Computed values

Crystal & System & Method & Remark & Result \\
\hline
(001)-oriented monoclinic ZrO$_{2}$ on amorphous SiO$_{2}$ & O atom (bonded to 2 Zr at 1.93 to 1.95 Å with an angle of 155°; 0.7 Å into the monoclinic ZrO2 from the interface) in a stack & r2SCAN ΔSCF on HSE06 geometries & atoms' shifts narrowly missed their lab check; one small model of the interface & O 1s photoemission peak shift on the binding-energy scale, measured from the mean position inside the monoclinic-phase ZrO$_{2}$ -0.45 eV \\
Ru(10$\bar{1}$1) surface reaction CpH_ads → Cp_ads + H_ads & - & r2SCAN+rVV10//rev-vdW-DF2 & the same calculation in rev-vdW-DF2 missed its lab check & transition-state energy relative to the adsorbed reactant 0.34 eV; transition-state energy relative to the gas-phase reactant -2.83 eV \\
reaction cyclo[CCHCCHCH]* → CHCCHCHC* on N-terminated ε-TaN(10-11) & - & r2SCAN+rVV10//rev-vdW-DF2 & the same calculation in rev-vdW-DF2 missed its lab check & transition-state energy relative to the adsorbed reactant 1.26 eV \\
β-phase Si$_{3}$N$_{4}$(0001) covered by 6.0 OH and 6.0 NH per nm² & reaction O-H* + HfCl4 → O-HfCl3* + HCl at a full inhibitor layer of (dimethylamino)trimethylsilane (bound by SiMe3(NMe2) + H* → SiC3H9* + C2H7N; 2.0 per nm²), less one molecule per cell,, 1.50 nm² surface unit cell, gas-phase pressure of 10 Pa & transition-state theory on HSE06-D3(BJ)//r2SCAN+rVV10 & not checked against measurements; from a constrained structure, not a true saddle; the slab has a lower form; with estimated vibrations & log10(r$_{net}$ / s⁻¹) per site at 150 °C, competing reactions neglected -5.8; log10(r$_{net}$ / s⁻¹) per site at 250 °C, competing reactions neglected -2.2; log10(r$_{net}$ / s⁻¹) per site at 350 °C, competing reactions neglected 0.3 \\